## CsPbBr₂I in Pmmm, lattice fixed to that of CsPbCl₂I
GGA-PBE results
mean nearest-neighbour distance: 3.186 Å
⟨d⟩ from the Br site to its 2 NNs: 2.953 Å

## LiAgF₄ in P2₁/c, +4.5% axial strain along [100] at fixed cross-section
GGA-PBEsol results
mean nearest-neighbour distance: 1.915 Å
distance from silver to the closest atom in its first coordination shell: 1.914 Å
longest Ag bond length in the first coordination shell: 1.930 Å

## HfNbC₂ in P4/mmm, lattice fixed to that of TaNbC₂
GGA-PBE results
mean nearest-neighbour distance: 2.237 Å
⟨d⟩ from the Hf site to its 6 NNs: 2.239 Å

## PbGeP₂ in P3m1, under biaxial strain of -3.6% in the (0001) plane, other dimensions fixed
r2SCAN+D3(BJ) results
mean nearest-neighbour distance: 2.377 Å
distance from phosphorus to the closest atom in its first coordination shell: 2.278 Å
longest P bond length in the first coordination shell: 2.350 Å

## FeCo₂Si₆ in P3̄m1, +2% axial strain along [0001] at fixed cross-section
GGA-PBEsol results
mean nearest-neighbour distance: 2.314 Å
distance from cobalt to the closest atom in its first coordination shell: 2.301 Å
longest Co bond length in the first coordination shell: 2.340 Å

## HfTiSe₁₀, isolated sheet
LDA results
mean nearest-neighbour distance: 2.514 Å
vertical distance between the top and bottom atoms: 4.840 Å
lattice constant a: 3.570 Å
b: 12.03 Å
⟨d⟩ from the Ti site to its 8 NNs: 2.595 Å

## SrNb₃C₆ in R3m, lattice fixed to that of SrNb₃O₆
GGA-PBE results
mean nearest-neighbour distance: 1.731 Å
⟨d⟩ from the C site to its 3 NNs: 1.934 Å

## VWSe4 in P-6m2, on the lattice of TaWSe4
PBE+D3(BJ) results
mean nearest-neighbour distance: 2.526 Å
⟨d⟩ from the V site to its 6 NNs: 2.501 Å

## NbAg₃ in Pm3̄m, lattice fixed to that of VAg₃
GGA-PBE results
mean nearest-neighbour distance: 2.920 Å
⟨d⟩ from the Nb site to its 12 NNs: 2.920 Å

## RuNbO₄ in Cmmm, strained +1.5% in shear between [100] and [010]
GGA-PBE results
mean nearest-neighbour distance: 2.014 Å
distance from oxygen to the closest atom in its first coordination shell: 2.006 Å
longest O bond length in the first coordination shell: 2.047 Å

## NaLiAsPN₄ in I4̄, +1.5% axial strain along [001] at fixed cross-section
GGA-PBEsol results
mean nearest-neighbour distance: 1.826 Å
distance from nitrogen to the closest atom in its first coordination shell: 1.652 Å
longest N bond length in the first coordination shell: 1.814 Å

## Ti₂SiGe in P6̄m2, under biaxial strain of +2% in the (112̄0) plane, other dimensions fixed
GGA-PBEsol results
mean nearest-neighbour distance: 2.599 Å
distance from titanium to the closest atom in its first coordination shell: 2.587 Å
longest Ti bond length in the first coordination shell: 2.640 Å

## olivine-type beryllium aluminate, strained +2.25% in shear between [001] and [100]
GGA-PBE results
mean nearest-neighbour distance: 1.704 Å
distance from oxygen to the closest atom in its first coordination shell: 1.577 Å
longest O bond length in the first coordination shell: 1.915 Å

## CuSnO₂, isolated sheet, ε_biax = +2.25% in plane
GGA-PBEsol results
mean nearest-neighbour distance: 2.029 Å
vertical distance between the top and bottom atoms: 1.447 Å
distance from copper to the closest atom in its first coordination shell: 1.956 Å
longest Cu bond length in the first coordination shell: 1.956 Å

## Ti2Nb2CN3 in I4/mmm, +1.2% shear strain between [110] and [001]
LDA results
mean nearest-neighbour distance: 2.132 Å
distance from niobium to the closest atom in its first coordination shell: 2.144 Å
longest Nb bond length in the first coordination shell: 2.152 Å

## TiMoS₂Se₂, isolated sheet
GGA-PBE results
mean nearest-neighbour distance: 2.466 Å
vertical distance between the top and bottom atoms: 3.359 Å
lattice constant a: 3.353 Å
b: 5.791 Å
⟨d⟩ from the Mo site to its 6 NNs: 2.519 Å